We ran DFT-HSE06 on GaYAg2GeO6 [C2] (under an applied pressure of 1.5 GPa) and found that its calculated smallest valence-to-conduction band gap at the same k-point is 2.920 eV and its hole conductivity effective mass (directional harmonic mean) is 1.529 mₑ.
We ran r²SCAN+D3(BJ) on Ga2Mg2O2Se3 [P-3m1] and found that its calculated smallest valence-to-conduction band gap at the same k-point is 0.599 eV.
We ran PET-MAD-S 1.6 (machine-learned potential) on Cu2HgCdMg4Se8 [Pm] and found that its VRH shear modulus G is 15.46 GPa, its Young's modulus (Voigt–Reuss–Hill average) is 42.02 GPa, its Poisson's ratio (Voigt–Reuss–Hill average) is 0.359, its polycrystalline P-wave velocity is 3.838 km s⁻¹, its polycrystalline transverse sound velocity is 1.799 km s⁻¹ and its θD from elastic constants is 205.1 K.
We ran MACE-MPA-0 (machine-learned potential) on LiKSeO4 [I-4m2] and found that its max. Γ phonon freq. (computed cell) is 785.6 cm⁻¹ and its ΔE vs. F-43m order is 552.2 meV/atom.